r²SCAN run on NiPdSi2 (P2_1/m), sulfur interstitial (S_i) (remark: with the framework broken) finished: S–host binding energy for a single guest atom = -1.94 eV
r²SCAN run on MgZr2N (R-3m), sulfur interstitial (S_i) finished: S–host binding energy for a single guest atom = 2.42 eV, change in cell volume induced by one extra sulfur atom = 7.0 Å^3, S-induced change in net cell magnetic moment (one atom added) = 0.00 μ_B
r²SCAN run on B20 NiSi (P213), interstitial S (remark: for that concentration alone, with the framework broken) finished: S–host binding energy for a single guest atom = -0.83 eV
r²SCAN run on Ti5VC4 (C2/m), sulfur interstitial (S_i) finished: S–host binding energy for a single guest atom = 2.44 eV, change in cell volume induced by one extra sulfur atom = 14.3 Å^3, S-induced change in net cell magnetic moment (one atom added) = 0.00 μ_B
r²SCAN run on TiW3 (Fm-3m), sulfur interstitial (S_i) finished: S–host binding energy for a single guest atom = -1.94 eV, change in cell volume induced by one extra sulfur atom = 18.1 Å^3, S-induced change in net cell magnetic moment (one atom added) = 0.00 μ_B
r²SCAN run on Sc2NiAl8 (P4/mmm), sulfur interstitial (S_i) finished: S–host binding energy for a single guest atom = -1.41 eV, change in cell volume induced by one extra sulfur atom = 18.9 Å^3, S-induced change in net cell magnetic moment (one atom added) = 0.00 μ_B
r²SCAN run on Sc3ZrN3 (I-43m), sulfur interstitial (S_i) (remark: with one N atom pushed out of its site, with the framework broken) finished: S–host binding energy for a single guest atom = 2.90 eV
r²SCAN run on Gd3Ga5O12 (Ia-3d), interstitial S finished: S–host binding energy for a single guest atom = -4.35 eV, change in cell volume induced by one extra sulfur atom = 21.8 Å^3, S-induced change in net cell magnetic moment (one atom added) = 0.00 μ_B
r²SCAN run on ilmenite-type LiNbO3 (R-3), interstitial S finished: S–host binding energy for a single guest atom = -2.94 eV, change in cell volume induced by one extra sulfur atom = 22.2 Å^3, S-induced change in net cell magnetic moment (one atom added) = 0.00 μ_B
r²SCAN run on RbPrB12 (Fm-3m), sulfur interstitial (S_i) (remark: 4f moments left out) finished: S–host binding energy for a single guest atom = -3.86 eV, change in cell volume induced by one extra sulfur atom = 30.7 Å^3, S-induced change in net cell magnetic moment (one atom added) = 0.00 μ_B
r²SCAN run on cubic NiP2 (Pa-3), interstitial S (remark: with one P atom pushed out of its site, with the framework broken) finished: S–host binding energy for a single guest atom = -2.57 eV
r²SCAN run on In2AsP (P-4m2), sulfur interstitial (S_i) finished: S–host binding energy for a single guest atom = -1.02 eV, change in cell volume induced by one extra sulfur atom = 23.3 Å^3, S-induced change in net cell magnetic moment (one atom added) = 0.00 μ_B